Simulation summary

## LaIrB (Cmce)
r2SCAN results
occupation n_5d per La atom: 2.0
occupied La 5d band center relative to the Fermi level: -2.63 eV
occupation n_4f per La atom: 0.2
occupied La 4f band center relative to the Fermi level: -2.08 eV
occupation n_5d per Ir atom: 7.8
occupied Ir 5d band center relative to the Fermi level: -3.28 eV

## tetragonal TiNiRhGe (I-4m2, tetragonal)
r2SCAN results
occupation n_4s per Ge atom: 1.4
occupied Ge 4s band center relative to the Fermi level: -10.02 eV
occupation n_4p per Ge atom: 3.2
occupied Ge 4p band center relative to the Fermi level: -4.32 eV

## monoclinic Au4GaBi (C2/m, monoclinic)
r2SCAN results
occupation n_5d per Au atom: 9.7
occupied Au 5d band center relative to the Fermi level: -4.58 eV
occupation n_4s per Ga atom: 1.3
occupied Ga 4s band center relative to the Fermi level: -7.21 eV
occupation n_4p per Ga atom: 2.4
occupied Ga 4p band center relative to the Fermi level: -4.31 eV

## triclinic Yb2Zn(SO4)2(TeO3)2 (P-1, triclinic)
r2SCAN results
occupation n_5s per Te atom: 1.3
normalized first moment of the occupied Te 5s projected density of states about the VBM: -7.92 eV
occupation n_5p per Te atom: 1.9
normalized first moment of the occupied Te 5p projected density of states about the VBM: -3.84 eV
occupation n_3p per S atom: 1.2
normalized first moment of the occupied S 3p projected density of states about the VBM: -6.35 eV

## La4Ni2In3 (P2/m)
r2SCAN results
occupation n_5d per La atom: 2.2
occupied La 5d band center relative to the Fermi level: -1.96 eV
occupation n_4f per La atom: 0.2
occupied La 4f band center relative to the Fermi level: -1.37 eV
occupation n_3d per Ni atom: 8.8
occupied Ni 3d band center relative to the Fermi level: -2.01 eV

## Sc3NiPd2Sn3 (P-62m)
r2SCAN results
occupation n_5s per Sn atom: 1.4
occupied Sn 5s band center relative to the Fermi level: -8.10 eV
occupation n_5p per Sn atom: 3.1
occupied Sn 5p band center relative to the Fermi level: -3.35 eV

## Sr2AgZn4Sn3 (P-4m2)
r2SCAN results
occupation n_5p per Sn atom: 4.0
occupied Sn 5p band center relative to the Fermi level: -2.66 eV

## monoclinic Ni5Ge2 (C2/c, monoclinic)
r2SCAN results
occupation n_3d per Ni atom: 8.9
occupied Ni 3d band center relative to the Fermi level: -1.96 eV
occupation n_4s per Ge atom: 1.4
occupied Ge 4s band center relative to the Fermi level: -10.03 eV
occupation n_4p per Ge atom: 3.1
occupied Ge 4p band center relative to the Fermi level: -4.87 eV